Computed values

| compound | space group | method | birefringence magnitude | refractive index n | measured |
|---|---|---|---|---|---|
| monoclinic ScP3O9 | No. 9 | r2SCAN, of the electrons alone, at long wavelengths | 0.019 | 1.622 | - |
| orthorhombic LiGdO2 | No. 62 | HSE06, on the structure from r2SCAN+U, of the electrons alone, at long wavelengths | 0.112 | 1.875 | - |
| Ga2Ge2O7 | C2/c | HSE06, of the electrons alone, at long wavelengths | 0.043 | 1.768 | - |
| orthorhombic Ba2InSbSe5 | No. 36 | r2SCAN, of the electrons alone, at long wavelengths | 0.365 | 2.764 | - |
| Sr2Nb2O7 | Cmc21 | r2SCANh, of the electrons alone, at long wavelengths | 0.111 | 2.037 | refractive index 2.16 (at 589 nm, middle principal value) |
| trigonal Mg3Nb6O11 | No. 164 | r2SCAN, of the electrons alone, at long wavelengths | 0.550 | 2.608 | - |
| triclinic NiVO3 | No. 2 | HSE06, on the structure from r2SCAN+U, of the electrons alone, at long wavelengths | 0.249 | 2.392 | - |
| stronalsite (Na2SrAl4Si4O16) | - | r2SCAN, of the electrons alone, at long wavelengths | 0.008 | 1.567 | refractive index 1.574 (stronalsite, at 589 nm, greatest principal value) |
| cubic Mg3CdTe4 | No. 215 | HSEsol, of the electrons alone, at long wavelengths | 0.000 | 2.347 | - |
| rhombohedral Sr6CdSn(BO3)6 | No. 148 | r2SCANh, of the electrons alone, at long wavelengths | 0.020 | 1.730 | - |
| PbPr2Se4 | I-42d | HSE06, of the electrons alone, at long wavelengths | 0.081 | 3.114 | - |
| monoclinic NaCaMgFeSi4O12 | No. 5 | HSE06, on the structure from r2SCAN+U, of the electrons alone, at long wavelengths | 0.042 | 1.721 | - |